SevenNet-l3i5 (machine-learned potential) gives In3Ga2As5 (space group C2) a bulk modulus B<sub>0</sub> of 52 GPa.
r²SCAN predicts that RuNi<sub>4</sub>Al<sub>5</sub> (space group #123) (+1.5% uniaxial strain along [001]) has an average DOS within approximately ±0.2 eV of the Fermi level of 0.421 states/eV per atom, an energy difference ΔE with respect to the unstrained lattice of 1.152 meV per atom and a uniaxial stress (tension positive) of 2.230 GPa.
r2SCAN+rVV10 gives Hf<sub>3</sub>RhFe<sub>2</sub>Al<sub>3</sub> (space group #189) an average DOS within approximately ±0.2 eV of the Fermi level of 0.731 states/eV per atom.
r2SCAN+rVV10 gives MnRuBr<sub>6</sub> (space group #12) (-1.6% biaxial strain in the (010) plane) a cell parameter a of 6.330 angstrom, a b lattice parameter of 11.34 angstrom, a length of lattice vector c of 6.306 angstrom, a volumetric mass density of 4.962 g cm⁻³, a mean NN distance of 2.492 angstrom and a smallest first-neighbour distance of bromine of 2.441 angstrom.